Computed values

Formula & Space group & Case & experimental value & Theory & Remark & Result \\
\hline
tetragonal LaVO4 & I41/amd & - & - & HSE06+BSE & doubtful & lowest direct exciton binding energy 1.044 eV; spectral position of the lowest-energy bright exciton 3.957 eV; refractive index at 589 nm including excitonic effects 2.116 \\
SiO2 & Ibam & -2.4% biaxial strain parallel to (010) & unstrained SiO2 (quartz, P3121): refractive index = 1.55 (visible range); unstrained SiO2 (α-quartz, P3121): exciton binding energy = 0.6 eV (single crystal, approximate, absorption edge minus first exciton peak) & HSE06+BSE & - & lowest direct exciton binding energy 1.084 eV; refractive index at 589 nm including excitonic effects 1.608 \\